[r²SCAN] Ti3SrBa2O9 (Pm), biaxial ε∥ = -2.4%, (001) plane: lattice parameter a = 3.899 angstrom, unit-cell parameter b = 3.861 angstrom, unit-cell parameter c = 12.44 angstrom, volumetric mass density = 5.764 g cm⁻³, mean distance to the closest neighbouring atom = 2.058 angstrom, shortest Ba–neighbor distance in the first coordination shell = 2.749 angstrom